Computed values

We ran r²SCAN ΔSCF on r²SCAN+rVV10 geometries on a surface O atom (bonded to 2 Hf, and to C of the adsorbate; 0.2 Å above the adsorbate-free surface's top heavy atom; one of 2 alike) beside intact adsorbed CoCp(CO)2 on bare m-HfO2(001) surface (coverage 0.95 per nm²) (remark: its lab check passed, but had no case like this; the surface is metastable, as it has a lower form; a bond of the surface opens) and found that its initial-state contribution to the O 1s core-level shift relative to the substrate peak is 1.02 eV.
When an O atom (bonded to C; O-C 1.14 Å; one of 3 alike) of intact adsorbed Mo(CO)6 on clean Pd(111) surface (coverage 0.95 per nm²) is calculated with r²SCAN ΔSCF on r²SCAN+rVV10 geometries (remark: not checked against measurements; at best metastable, as a reacted form is lower), the initial-state part of the O 1s shift (relative to O bonded to C in gaseous hexacarbonylmolybdenum, after adding the adsorbate-free surface's work function) is 0.05 eV.
We ran r²SCAN ΔSCF on r²SCAN+rVV10 geometries on an O atom (in C3H9O5Si; bonded to O and Si) of the adsorbed product of the step O-SiMe(OMe)2* + O3 → O-Si(OMe)2(OOOMe)* (earlier: SiMe(OMe)3 binds at O-H and loses OMe as MeOH) on SiO2(101) (α-cristobalite, single SiOH: 4.9 nm⁻²) (coverage 0.61 per nm²) (remark: its lab check passed, but had no case like this; the product may have lower forms) and found that its initial-state contribution to the O 1s core-level shift relative to the substrate peak is 1.14 eV.
We ran r²SCAN ΔSCF on r²SCAN+rVV10 geometries on an O atom (in C4H10AlO; bonded to C and Al; accepting an H bond from N) of the adsorbed product of the step N-H* + AlMe2(OiPr) → N-AlMe(OiPr)* + CH4 on (111)-oriented TiN with one NH on every N site of the next growth layer (coverage 1.08 per nm²) (remark: not checked against measurements; an idealized termination; the product may have lower forms) and found that its initial-state part of the O 1s shift (relative to O bonded to C and Al in gaseous AlMe2(OiPr), after adding the adsorbate-free surface's work function) is -1.26 eV.